Computed values

Calculations on a surface Al atom (bonded to 6 Ni and 4 Al, and to N of the adsorbate; level with the adsorbate-free surface's top heavy atom; one of 2 alike) beside adsorbed atomic N on pristine NiAl(110) (coverage 1.08 per nm²) with RPBE ΔSCF on r2SCAN+rVV10 geometries (remark: its lab check passed, but had no case like this; its calibration, in a metal, may not carry over; a bond of the surface opens) yield a core-level Al 2p3/2 binding energy (from the Fermi level, calibrated to one measured line) of 72.93 eV.
With PBEsol ΔSCF on r2SCAN+rVV10 geometries, we obtain for hydroxylated α-Al2O3(0001) (15.3 bridging OH/nm²) (remark: its calibration, in a metal, may not carry over) a core-level Al 2p3/2 binding energy (interior line, about 4 Å deep, from the vacuum level, calibrated to one measured line) of 77.28 eV.
Calculations on a surface Al atom (bonded to 6 Ru and 4 Al, and to Zr of the adsorbate; level with the adsorbate-free surface's top heavy atom) beside intact adsorbed Zr(NMe2)4 on pristine RuAl(110) (coverage 1.00 per nm²) with PBEsol ΔSCF on r2SCAN+rVV10 geometries (remark: its lab check passed, but had no case like this; its calibration, in a metal, may not carry over) yield a core-level Al 2p3/2 binding energy (from the Fermi level, calibrated to one measured line) of 71.90 eV.
Calculations on a surface Al atom (bonded to 4 N; 1.7 Å below the surface's top heavy atom; one of 6 alike) of AlN(10-10) with 1 ML of NH2 on Al and 1 ML of H on N (1 ML = one per top-layer atom of that element) with PBEsol ΔSCF on r2SCAN+rVV10 geometries (remark: its lab check passed, but had no case like this; its calibration, in a metal, may not carry over) yield a core-level Al 2p3/2 binding energy (from the vacuum level, calibrated to one measured line) of 77.24 eV.
With PBEsol ΔSCF on r2SCAN+rVV10 geometries, we obtain for an Al atom (bonded to O and 2 C, and to O of the surface) of intact adsorbed AlMe2(OiPr) on (0001) face of low quartz (α-SiO2), terminated by geminal silanols at 9.7 per nm² (coverage 0.70 per nm²) (remark: its lab check passed, but had no case like this; its calibration, in a metal, may not carry over) a core-level Al 2p3/2 binding energy (from the vacuum level of the adsorbate-free surface, calibrated to one measured line) of 78.42 eV.
Calculations on a surface Al atom (bonded to 9 Al, and to Zr of the adsorbate; level with the adsorbate-free surface's top heavy atom; one of 2 alike) beside intact adsorbed ZrCl4 on bare (111)-oriented aluminum surface (coverage 0.91 per nm²) with r2SCAN ΔSCF on r2SCAN+rVV10 geometries (remark: its lab check passed, but had no case like this) yield a core-level Al 2p3/2 binding energy (from the Fermi level, calibrated to one measured line) of 72.42 eV, a core-level Al 2p3/2 binding-energy shift (relative to the substrate's own line) of -0.23 eV, an initial-state part of the Al 2p3/2 shift (relative to the substrate's own line) of -0.26 eV and a final-state (screening) part of the Al 2p3/2 shift (relative to the substrate's own line) of 0.03 eV.